{"compound": "Ge on Ga's site with added H near the interface of amorphous Al2O3 on amorphous InGa3Zn2O8", "system": "2.1 Å into the amorphous InGa3Zn2O8 from interface 1", "method": "r²SCAN", "remark": "one site in one model; a metastable level in HSE06; the glass itself may hold the carrier; includes a wider rearrangement of the stack; the same calculation in HSE06 missed its lab check", "transition level above valence band of amorphous InGa3Zn2O8 (+1/0) [eV]": 1.28}